Calculated properties

cubic Dy3Co6Ga2 (space group Im-3m); DFT (PBE); formation enthalpy: -0.33 eV per atom
tetragonal HfPbGe2 (space group P-4m2); rSCAN (remark: doubtful: it includes the strain energy of another functional's geometry); formation enthalpy: 0.34 eV per atom